DFT results

formula	system	functional	remark	length of the breaking Rh-C bond in the transition state [angstrom]	modulus of the imaginary harmonic frequency of the transition structure on a rigid slab [cm-1]	q_ads(TS), net Bader charge [e]	ZPE correction to the forward barrier [eV]
decomposition of Rh(CO)₂* to Rh(CO)* + CO* on the (110) face of RhAl terminated by both aluminum and rhodium and carrying 11.9 Al adatoms per square nanometer	in-plane cell area 1.01 nm²	rev-vdW-DF2	the barrier may be too high, as the path starts above the reactants' lowest state	2.49	93	-2.90	-0.06
Rh(CH₃)(PF₃)₂(ads) → Rh(PF₃)₂(ads) + CH₃(ads) on Rh(100)	-	rev-vdW-DF2	the barrier may be far too high, as the path may not begin at the reactant's lowest pose	2.59	50	-0.23	-0.04